First-principles data

YAg6Si2 (P4/mmm) / r2SCAN / optical absorption per unit volume of a small spherical particle in water between 400 and 700 nm: 24 μm²/μm³ / optical absorption per unit volume of a small spherical particle in water between 700 and 1350 nm: 4.7 μm²/μm³
Ba5SrMg6 (Immm) / r2SCAN / optical absorption per unit volume of a small spherical particle in water between 400 and 700 nm: 29 μm²/μm³ / optical absorption per unit volume of a small spherical particle in water between 700 and 1350 nm: 11 μm²/μm³
LaHf4N6 (Cmcm) / r2SCAN / optical absorption per unit volume of a small spherical particle in water between 400 and 700 nm: 2.4 μm²/μm³ / optical absorption per unit volume of a small spherical particle in water between 700 and 1350 nm: 16 μm²/μm³
Y3PdCu2Al3 (P-62m) / r2SCAN / optical absorption per unit volume of a small spherical particle in water between 400 and 700 nm: 18 μm²/μm³ / optical absorption per unit volume of a small spherical particle in water between 700 and 1350 nm: 7.8 μm²/μm³